Calculated properties

Task: estimate the MACE-MPA-0 (machine-learned potential) result for Ba2HfTaO6 (space group P4/mmm, no. 123).
Answer: compression modulus 153 GPa

Q: What does PET-MAD-S 1.6 (machine-learned potential) give for ZrNbSi (space group Ima2, no. 46)?
A: The compression modulus is 139 GPa.

Q: What does MACE-MPA-0 (machine-learned potential) give for Ta3PtN (space group Pmmm, no. 47)?
A: The compression modulus is 240 GPa.

Q: What does PBEsol give for ZrTaAu8 (space group Cmmm, no. 65)?
A: The compression modulus is 170 GPa.

Task: estimate the MACE-MPA-0 (machine-learned potential) result for Ni2Ta4S7O5 (space group Amm2).
Answer: compression modulus 44 GPa

Q: What does MACE-MPA-0 (machine-learned potential) give for ordered PbS0.6Se0.4 (space group Immm, no. 71)?
A: The compression modulus is 47 GPa.

Task: estimate the PBEsol result for CdB2SiO6 (space group R-3).
Answer: compression modulus 172 GPa

Q: What does PBEsol give for ordered Y3HgAl0.5In1.5 (space group I4mm, no. 107)?
A: The compression modulus is 69 GPa.

Q: What does PET-OMat-S (machine-learned potential) give for CaCuGa2Si (space group Imm2)?
A: The compression modulus is 69 GPa.

Task: estimate the PBEsol result for BaBO3 (space group P1, no. 1).
Answer: compression modulus 44 GPa

Task: estimate the r2SCAN+rVV10 result for TiHf2S4Se2 (space group P-3m1, no. 164).
Answer: compression modulus 38 GPa

Q: What does Stillinger-Weber (force field) give for Cd2Hg2SeTe3 (space group Pmm2)?
A: The compression modulus is 45 GPa.

Task: estimate the PBEsol result for Co3Ni2 (space group C2/m, no. 12).
Answer: compression modulus 239 GPa

Task: estimate the PBEsol result for ordered Ga2SnTe0.5S0.5 (space group I-4, no. 82).
Answer: compression modulus 47 GPa

Task: estimate the SevenNet-0 (machine-learned potential) result for ordered Mg2In0.5Ga0.5SbN4 (space group Pm, no. 6).
Answer: compression modulus 123 GPa

Q: What does PBEsol give for Nb2VAu2 (space group I4/mmm, no. 139)?
A: The compression modulus is 199 GPa.